Computed values

* Pt3Pd3Hf2 in Pmmm, no. 47: r2SCAN ε′(633 nm) 34, imaginary part of the dielectric function at 633 nm 34
* Sr2Pd4GeBi3 in P-4m2: r2SCAN ε′(633 nm) -7.8, imaginary part of the dielectric function at 633 nm 7.5
* InRuLa3 in P21/m, no. 11: r2SCAN ε′(633 nm) 0.34, imaginary part of the dielectric function at 633 nm 23
* Ga2CuIrLa in P4/nmm, no. 129: r2SCAN ε′(633 nm) -3.1, imaginary part of the dielectric function at 633 nm 19
* Sn2GaSb in I-42d, no. 122: r²SCAN+rVV10 ε′(633 nm) 12, imaginary part of the dielectric function at 633 nm 15
* Au3Sc in I4/mmm, no. 139: r2SCAN ε′(633 nm) -2.3, imaginary part of the dielectric function at 633 nm 11
* NiCo5Ti4 in P4/mmm, no. 123: r2SCAN ε′(633 nm) 13, imaginary part of the dielectric function at 633 nm 23
* RhVTa2 in Ama2, no. 40: r2SCAN ε′(633 nm) -4.3, imaginary part of the dielectric function at 633 nm 42
* W2V in Fmmm, no. 69: r2SCAN ε′(633 nm) -1.9, imaginary part of the dielectric function at 633 nm 25
* Ga3Ti4 in P6/mmm, no. 191: r2SCAN ε′(633 nm) -2.7, imaginary part of the dielectric function at 633 nm 21
* W in Pm-3n: r2SCAN ε′(633 nm) -3.4, imaginary part of the dielectric function at 633 nm 35
* Zn2Mg5 in C2/c, no. 15: r2SCAN ε′(633 nm) -29, imaginary part of the dielectric function at 633 nm 20
* La3Ir4Zn4 in Immm: r2SCAN ε′(633 nm) 0.62, imaginary part of the dielectric function at 633 nm 29
* InLaSr2O in P4/mmm, no. 123: r²SCAN+rVV10 ε′(633 nm) 0.24, imaginary part of the dielectric function at 633 nm 16
* Rh6LaSi4 in P-6m2, no. 187: r2SCAN ε′(633 nm) 3.0, imaginary part of the dielectric function at 633 nm 26
* CaLa2Ni4Al2 in C2/m: r2SCAN ε′(633 nm) -1.9, imaginary part of the dielectric function at 633 nm 18
* GaBa2N in Pnma, no. 62: r²SCAN+rVV10 ε′(633 nm) 4.4, imaginary part of the dielectric function at 633 nm 6.3
* Ag3S2 in Fdd2, no. 43: r2SCAN ε′(633 nm) 1.8, imaginary part of the dielectric function at 633 nm 5.1
* LaYbS3 in Cmcm: r2SCAN ε′(633 nm) 6.5, imaginary part of the dielectric function at 633 nm 0.87
* La3Ni4In7 in C2/m: r2SCAN ε′(633 nm) -5.7, imaginary part of the dielectric function at 633 nm 17
* Pt4ScSr2Ge3 in P-4m2, no. 115: r2SCAN ε′(633 nm) -2.0, imaginary part of the dielectric function at 633 nm 9.7
* TaZr2Te6 in C2/m, no. 12: r²SCAN+rVV10 ε′(633 nm) 1.6, imaginary part of the dielectric function at 633 nm 6.4
* Ca4ScTe5 in I4/mmm: r²SCAN+rVV10 ε′(633 nm) 6.4, imaginary part of the dielectric function at 633 nm 0.54
* PdTbGe2 in Immm, no. 71: r2SCAN ε′(633 nm) 1.3, imaginary part of the dielectric function at 633 nm 20
* CoMoTa in Ima2, no. 46: r2SCAN ε′(633 nm) 0.10, imaginary part of the dielectric function at 633 nm 38
* Sn2Ag4La3 in C2/m, no. 12: r2SCAN ε′(633 nm) -1.1, imaginary part of the dielectric function at 633 nm 17
* PdIrZrSc in F-43m, no. 216: r2SCAN ε′(633 nm) -5.6, imaginary part of the dielectric function at 633 nm 12
* AgRu2La3 in P4/mmm, no. 123: r2SCAN ε′(633 nm) 2.6, imaginary part of the dielectric function at 633 nm 22
* SnNi2Zr2 in P4/mbm, no. 127: r2SCAN ε′(633 nm) 6.0, imaginary part of the dielectric function at 633 nm 24
* SnCuOS in P4/nmm, no. 129: r²SCAN+rVV10 ε′(633 nm) 1.6, imaginary part of the dielectric function at 633 nm 1.7
* Au5Pt2La4 in P2/m, no. 10: r2SCAN ε′(633 nm) -1.2, imaginary part of the dielectric function at 633 nm 12
* Ba2ZnFeO6 in Fm-3m: r²SCAN+U ε′(633 nm) 0.95, imaginary part of the dielectric function at 633 nm 5.8